First-principles data

A defect pair of antisite nitrogen on the boron sublattice and a missing boron atom (N_B–v_B) in h-BN in P6_3/mmc, No. 194 (at the measured lattice, charge -2, spin 1/2, about C1 symmetry, nucleus: B with 3 N at 1.42 to 1.52 Å, 2.55 Å from the atom with the most spin) was studied in HSE (remark: in a test radical the isotropic part was over 25% off the all-electron value), where its principal ¹¹B hyperfine coupling constant of smallest magnitude equals -0.20 MHz, its principal ¹¹B hyperfine coupling constant with the second-largest absolute value equals 2.00 MHz, its boron-11 HFC principal value (largest in magnitude) equals 4.19 MHz and its core contribution to A_iso(¹¹B) equals -2.10 MHz.